Simulation summary

As substituting for Al near the interface of Al₂O₃ with the cation-terminated In₀.₅Ga₀.₅As(001) surface (1.5 Å into the amorphous Al2O3 from interface 1, the upper cation-terminated (001) face of In0.5Ga0.5As against Al2O3, at a site bonded to 4 O) was studied in TASK (remark: one site in one model; one charge is only metastable; not converged with the cell's size; the same calculation in HSE06 missed its lab check), where its 0/-1 trap level above the In₀.₅Ga₀.₅As valence band edge equals 1.52 eV.